Simulation summary

Formula & Space group & System & Theory & Result \\
\hline
WMoSe$_{4}$ & - & two-dimensional crystal, uniaxial strain ε$_{xx}$ = +0.75%, x ∥ shortest lattice vector & GFN1-xTB (tight binding) & calculated VBM–CBM gap 1.60 eV \\
TaW & Cmmm & - & LDA & DOS within ~0.2 eV of E$_{F}$ 0.668 states/eV per atom; avg. Fermi velocity v$_{F}$ 7.023 10⁵ m/s; Voigt–Reuss–Hill shear modulus 92.19 GPa; polycrystalline Young's modulus (Hill) 249.2 GPa; Hill-averaged Poisson ratio 0.352; polycrystalline P-wave velocity 4.640 km/s \\